Crystal; Symmetry; Functional; Free-carrier plasma frequency [eV]; rms electron group velocity at EF [×10⁵ m/s]; Figure of merit ρ0λ [×10⁻¹⁶ Ω m²]; ħω_p,min [eV]; Maximum plasma energy ħω_p [eV]; ρ × λ (best axis) [×10⁻¹⁶ Ω m²]
ThPd6Hg; #123; r2SCAN; 3.96; 5.35; 18.3; 3.22; 4.28; 15.2
MgBi; #12; r2SCAN+rVV10; 6.48; 12.2; 14.6; 2.29; 8.57; 8.30
Pt2AuGe4; #12; r2SCAN; 5.28; 8.18; 15.2; 3.67; 6.07; 11.8
VRh2Pt6; C2/m; r2SCAN; 4.09; 3.06; 10.1; 3.91; 4.34; 9.62